DFT results

[r2SCAN meta-GGA] Ba3CaIr2O9 (space group C2/c, No. 15): modulus of the Ir atomic spin moment with SO coupling = 0.29 μ_B
[r2SCAN+rVV10] Rb3InNp3S8 (space group R-3m, No. 166): modulus of the Np atomic spin moment with SO coupling = 3.27 μ_B, net spin magnetic moment including spin–orbit interaction = 10.61 μB per formula unit
[r2SCAN meta-GGA] CmMnAsO (space group P4/nmm): Cm spin moment magnitude (with SOC) = 6.17 μ_B, modulus of the Mn atomic spin moment with SO coupling = 3.82 μ_B
[r2SCAN+U] YbGe2VO7 (space group P1, No. 1): modulus of the Yb atomic spin moment with SO coupling = 0.72 μ_B, modulus of the V atomic spin moment with SO coupling = 1.43 μ_B
[r2SCAN+rVV10] Cs4Pa3USe12 (space group Im-3m): modulus of the U atomic spin moment with SO coupling = 1.18 μ_B
[r2SCAN meta-GGA] Rb2TlPbF6 (space group C2): modulus of the Tl atomic spin moment with SO coupling = 0.18 μ_B
[r2SCAN meta-GGA] YCrSb3 (space group Pbcm, No. 57): modulus of the Cr atomic spin moment with SO coupling = 3.15 μ_B
[r2SCAN meta-GGA] WCoRh2 (space group Amm2, No. 38): modulus of the Co atomic spin moment with SO coupling = 1.63 μ_B